Q: What does PBE give for HfZrCN (space group C2/m, monoclinic) (superlattice period 1 + 1)?
A: The mean density of states in a window of roughly ±0.4 eV centred on E$_F$ is 0.236 states/eV per atom.

Task: estimate the PBEsol result for C15 MgZn2 (space group Fd-3m).
Answer: mean density of states in a window of roughly ±0.4 eV centred on E$_F$ 0.262 states/eV per atom

Q: What does RPBE give for CoNiCu (space group P3m1, trigonal)?
A: The mean density of states in a window of roughly ±0.4 eV centred on E$_F$ is 1.068 states/eV per atom, the spin polarization ratio near the Fermi energy is -66.12 % and the maximum local spin moment is 1.727 Bohr magnetons.

Q: What does PBE give for MnPtTe$_2$ (space group Pmma, orthorhombic)?
A: The mean density of states in a window of roughly ±0.4 eV centred on E$_F$ is 0.710 states/eV per atom, the spin polarization ratio near the Fermi energy is -18.58 % and the maximum local spin moment is 3.151 Bohr magnetons.

Q: What does revTPSS give for MnNiSTe (space group P3m1, trigonal) (remark: doubtful)?
A: The mean density of states in a window of roughly ±0.4 eV centred on E$_F$ is 0.410 states/eV per atom, the spin polarization ratio near the Fermi energy is 42.22 % and the maximum local spin moment is 3.875 Bohr magnetons.

Task: estimate the LDA result for CoIrAl2 (space group P4/mmm).
Answer: mean density of states in a window of roughly ±0.4 eV centred on E$_F$ 0.351 states/eV per atom

Q: What does LDA give for NbCoPtAl (space group Pmmm) (remark: doubtful: the average over energy may be far from the value at the Fermi level itself, and can even change the other way)?
A: The mean density of states in a window of roughly ±0.4 eV centred on E$_F$ is 1.050 states/eV per atom.

Task: estimate the PBE result for TmFe2Ge2 (space group I4/mmm) (remark: doubtful: the run may have ended in a false, metastable or unconverged electronic or spin state).
Answer: mean density of states in a window of roughly ±0.4 eV centred on E$_F$ 2.446 states/eV per atom, spin polarization ratio near the Fermi energy -77.21 % and maximum local spin moment 1.295 Bohr magnetons